Computed values

Calculations on rhombohedral MoS2(0001) on cubic LaAlO3(110) with r²SCAN+rVV10 with HSE06 band edges yield a ΔEv (MoS2 relative to LaAlO3) of 2.02 eV and a ΔEc (MoS2 relative to LaAlO3) of -1.44 eV. With r²SCAN+rVV10 with HSE06 band edges, we obtain for P-3m1 Nd2O2S(0001) on P63/mmc InGaO3(0001) (remark: 4f levels left out) a ΔEv (Nd2O2S relative to InGaO3) of 1.34 eV and a ΔEc (Nd2O2S relative to InGaO3) of 1.94 eV. With r²SCAN+rVV10 with HSE06 band edges, we obtain for Fm-3m Mg2Ge(111) on P-3m1 BaMg2P2(0001) a ΔEv (Mg2Ge relative to BaMg2P2) of 1.46 eV and a ΔEc (Mg2Ge relative to BaMg2P2) of 0.121 eV. With r²SCAN+rVV10 with HSE06 band edges, we obtain for P63/mmc ScAl3C3(0001) on Fd-3m Si(111) a ΔEv (ScAl3C3 relative to Si) of 0.622 eV and a ΔEc (ScAl3C3 relative to Si) of 0.236 eV. With r²SCAN+rVV10 with HSE06 band edges, we obtain for rhombohedral Sb2Te3(0001) on trigonal Tm2O2S(0001) (remark: 4f levels left out) a ΔEv (Sb2Te3 relative to Tm2O2S) of 1.08 eV and a ΔEc (Sb2Te3 relative to Tm2O2S) of -2.84 eV. Calculations on Pnma LaInO3(100) on P4mm BaTiO3(110) with r²SCAN+rVV10 with HSE06 band edges yield a ΔEv (LaInO3 relative to BaTiO3) of -0.160 eV and a ΔEc (LaInO3 relative to BaTiO3) of 0.905 eV. Calculations on cubic pyrochlore Ca2Ta2O7(110) on rhombohedral GeTe(11-20) with r²SCAN+rVV10 with HSE06 band edges yield a ΔEv (Ca2Ta2O7 relative to GeTe) of -2.11 eV and a ΔEc (Ca2Ta2O7 relative to GeTe) of 0.898 eV. Calculations on cubic InSb(110) on chalcopyrite AgInTe2(110) with r²SCAN+rVV10 with HSE06 band edges yield a ΔEv (InSb relative to AgInTe2) of 0.445 eV and a ΔEc (InSb relative to AgInTe2) of -0.263 eV. Calculations on tetragonal CdZnTe2(001) [zincblende (100)] on tetragonal CaHI(001) with r²SCAN+rVV10 with HSE06 band edges yield a ΔEv (CdZnTe2 relative to CaHI) of 1.54 eV and a ΔEc (CdZnTe2 relative to CaHI) of -0.840 eV. With r²SCAN+rVV10 with HSE06 band edges, we obtain for SnSe(010) (Cmcm) on hexagonal MoTe2(0001) a ΔEv (SnSe relative to MoTe2) of 0.657 eV and a ΔEc (SnSe relative to MoTe2) of -0.0622 eV. With r²SCAN+rVV10 with HSE06 band edges, we obtain for chalcopyrite CaGeN2(110) on monoclinic LuTaO4(010) a ΔEv (CaGeN2 relative to LuTaO4) of 2.82 eV and a ΔEc (CaGeN2 relative to LuTaO4) of 1.12 eV. Calculations on trigonal MgBe2N2(0001) on tetragonal SrO2(001) with r²SCAN+rVV10 with HSE06 band edges yield a ΔEv (MgBe2N2 relative to SrO2) of 1.48 eV and a ΔEc (MgBe2N2 relative to SrO2) of 2.20 eV. Calculations on Fm-3m PbTe(100) on Fm-3m BaTe(100) with r²SCAN+rVV10 with HSE06 band edges yield a ΔEv (PbTe relative to BaTe) of 0.604 eV and a ΔEc (PbTe relative to BaTe) of -1.05 eV. With r²SCAN+rVV10 with HSE06 band edges, we obtain for monoclinic Cu2SiS3(010) on cubic Cs2TeCl6(110) a ΔEv (Cu2SiS3 relative to Cs2TeCl6) of 2.15 eV and a ΔEc (Cu2SiS3 relative to Cs2TeCl6) of 1.46 eV. Calculations on orthorhombic GeS(001) on ferroelectric orthorhombic HfO2(110), lattice match 2 with r²SCAN+rVV10 with HSE06 band edges yield a ΔEv (GeS relative to HfO2) of 2.88 eV and a ΔEc (GeS relative to HfO2) of -1.48 eV. With r²SCAN+rVV10 with HSE06 band edges, we obtain for cuprite Cu2O(110) on cubic CsBr(110), lattice match 2 a ΔEv (Cu2O relative to CsBr) of 2.03 eV and a ΔEc (Cu2O relative to CsBr) of -1.58 eV. Calculations on tetragonal SnO2(100) on cubic antiperovskite Ca3PN(110) with r²SCAN+rVV10 with HSE06 band edges yield a ΔEv (SnO2 relative to Ca3PN) of -3.12 eV and a ΔEc (SnO2 relative to Ca3PN) of -1.89 eV. Calculations on Fm-3m PbS(100) on F-43m SiC(110) with r²SCAN+rVV10 with HSE06 band edges yield a ΔEv (PbS relative to SiC) of 1.01 eV and a ΔEc (PbS relative to SiC) of -0.774 eV. With r²SCAN+rVV10 with HSE06 band edges, we obtain for cubic Na2S(111) on orthorhombic SrSi6N8(010) a ΔEv (Na2S relative to SrSi6N8) of -0.827 eV and a ΔEc (Na2S relative to SrSi6N8) of -1.68 eV. With r²SCAN+rVV10 with HSE06 band edges, we obtain for orthorhombic La3TaO7(110) on hexagonal PbI2(0001) [4H polytype] a ΔEv (La3TaO7 relative to PbI2) of -0.149 eV and a ΔEc (La3TaO7 relative to PbI2) of 2.58 eV. Calculations on P212121 GeF2(101) on R-3 NiTiO3(0001) with r²SCAN+rVV10 with HSE06 band edges yield a ΔEv (GeF2 relative to NiTiO3) of 0.632 eV and a ΔEc (GeF2 relative to NiTiO3) of 1.61 eV. Calculations on orthorhombic MgSiN2(010) on polar orthorhombic ZrO2(110), lattice match 3 with r²SCAN+rVV10 with HSE06 band edges yield a ΔEv (MgSiN2 relative to ZrO2) of 1.38 eV and a ΔEc (MgSiN2 relative to ZrO2) of 1.46 eV. With r²SCAN+rVV10 with HSE06 band edges, we obtain for Cmc21 ZrGeTe4(010) on I-42m Ag2ZnSnS4(001) a ΔEv (ZrGeTe4 relative to Ag2ZnSnS4) of 0.571 eV and a ΔEc (ZrGeTe4 relative to Ag2ZnSnS4) of -0.116 eV. Calculations on I4/mmm Sr2TiO4(001) on P21/m HfSe3(001) with r²SCAN+rVV10 with HSE06 band edges yield a ΔEv (Sr2TiO4 relative to HfSe3) of 0.240 eV and a ΔEc (Sr2TiO4 relative to HfSe3) of 2.95 eV.